Simulation summary

bis(N,N'-diisopropylacetamidinato)cobalt adsorbed on bare Cu(111), molecularly adsorbed at 0.67 per nm² by rev-vdW-DF2 (remark: partly dissociated, with a bond stretched by over 18%) → d_min(Co_ads-Cu_surf) 2.47 angstrom